orthorhombic YPdAs(100) slab [Pnma], thickness t = 3.5 Å by PBEsol => surface energy 1.41 J/m²
tetragonal Pb4GeTe5(100) slab [I4], thickness t = 15.0 Å by LDA (remark: doubtful: it includes the strain energy of another functional's geometry) => surface energy 0.35 J/m²
tetragonal Co2NiAl(100) slab [I-4m2], thickness t = 9.1 Å by HSE06 (remark: doubtful: it includes the strain energy of another functional's geometry) => surface energy 1.75 J/m²
cubic ZrAuZn2(110) slab [Fm-3m], thickness t = 9.0 Å by r2SCAN => surface energy 1.14 J/m²
rhombohedral silver chloride(11-20) slab [R3m], thickness t = 6.3 Å by HSE12 (remark: doubtful: it includes the strain energy of another functional's geometry) => surface energy 0.15 J/m²
Sc8C2O [C2/m], (110) surface, 5.6 Å film by r2SCAN => surface energy 1.43 J/m²
Sc5Pd4Al [P4/mmm], (101) surface, 9.7 Å film by r2SCAN+SOC (remark: doubtful: it includes the strain energy of another functional's geometry) => surface energy 1.68 J/m²
trigonal CsRbPtC2(11-20) slab [P3m1], thickness t = 8.2 Å by r2SCAN => surface energy 0.36 J/m²
Nb2RuTe4 [C2/m], (110) surface, 10.6 Å film by HSE06 (remark: doubtful: it includes the strain energy of another functional's geometry) => surface energy 0.69 J/m²
hexagonal Na6AsBi(11-20) slab [P-6m2], thickness t = 10.5 Å by PBEsol => surface energy 0.35 J/m²
Ag2GeS3 [Cc], (010) surface, 12.1 Å film by rev-vdW-DF2 (remark: doubtful: it includes the strain energy of another functional's geometry) => surface energy 0.46 J/m²
trigonal Ni2Au3CuSn6(11-20) slab [P-31m], thickness t = 3.6 Å by HSE12 (remark: doubtful: it includes the strain energy of another functional's geometry) => surface energy 0.76 J/m²
tetragonal Ba2Zn(110) slab [I4/mmm], thickness t = 11.5 Å by r2SCAN => surface energy 0.40 J/m²
trigonal NiCu5(11-20) slab [P-3m1], thickness t = 3.8 Å by HSE06 (remark: doubtful: it includes the strain energy of another functional's geometry) => surface energy 1.51 J/m²
corundum-type indium oxide(0001) slab [R-3c], thickness t = 7.3 Å by SevenNet-l3i5 (machine-learned potential) => surface energy 0.93 J/m²
YSeF [P63/mmc], (11-20) surface, 9.9 Å film by HSE06 => surface energy 0.70 J/m²
monoclinic CoCu2Al8(001) slab [C2/m], thickness t = 5.0 Å by HSEsol (remark: doubtful: it includes the strain energy of another functional's geometry) => surface energy 1.17 J/m²
monoclinic AgCu9(010) slab [C2/m], thickness t = 5.4 Å by r2SCAN => surface energy 1.62 J/m²
MgZnGa [P-6m2], (11-20) surface, 6.5 Å film by PBEsol+D3(BJ) (remark: doubtful: it includes the strain energy of another functional's geometry) => surface energy 1.32 J/m²
LuH2O2Cl [P21/m], (010) surface, 3.5 Å film by SCAN+rVV10 (remark: doubtful: it includes the strain energy of another functional's geometry) => surface energy 0.52 J/m²
IrCo3 [P-6m2], (11-20) surface, 6.4 Å film by r2SCAN (remark: doubtful: it includes the strain energy of another functional's geometry) => surface energy 2.50 J/m²
tetragonal Sc4In2O(001) slab [I4/mmm], thickness t = 22.6 Å by WC (remark: doubtful: it includes the strain energy of another functional's geometry) => surface energy 0.78 J/m²
Pb4SnSe2Te3 [Imm2], (010) surface, 12.6 Å film by LDA (remark: doubtful: it includes the strain energy of another functional's geometry) => surface energy 0.22 J/m²
trigonal RuCoCu(10-10) slab [P-3m1], thickness t = 8.9 Å by HSE12 (remark: doubtful: it includes the strain energy of another functional's geometry) => surface energy 2.11 J/m²
tetragonal Y3Cu2Al(110) slab [P4/mmm], thickness t = 7.3 Å by PBEsol => surface energy 1.25 J/m²
orthorhombic cobalt tellurite(001) slab [Pnma], thickness t = 7.9 Å by HSE06 (remark: not the ground state) => surface energy 0.52 J/m²
tetragonal HfTi4C5(100) slab [I4/m], thickness t = 10.3 Å by PBEsol => surface energy 2.68 J/m²
Ca2Ni2Zn [Immm], (100) surface, 4.1 Å film by PBEsol => surface energy 1.01 J/m²
monoclinic Ca2GaAl2(010) slab [C2/m], thickness t = 8.9 Å by HSE03 (remark: doubtful: it includes the strain energy of another functional's geometry) => surface energy 0.90 J/m²
hexagonal zinc metatitanate(10-11) slab, thickness t = 4.2 Å by PBEsol => surface energy 0.75 J/m²
orthorhombic TiW2NbO8(010) slab [Cmm2], thickness t = 6.9 Å by r2SCAN => surface energy 1.22 J/m²
orthorhombic PbCdSnTe3(010) slab [Imm2], thickness t = 12.6 Å by PET-OMAD-S (machine-learned potential) => surface energy 0.16 J/m²